Simulation summary

According to PBEsol, diffusion of the pair of substitutional Cu and a vacancy on Ta sites along the (10-13) twin boundary in WC-type TaN (remark: not checked against measurements; not relaxed in its magnetic state) has a minimum migration barrier over directions, relative to the bulk value of -0.76 eV and a migration barrier in the easiest direction minus the bulk's, plus the segregation energy of -3.98 eV.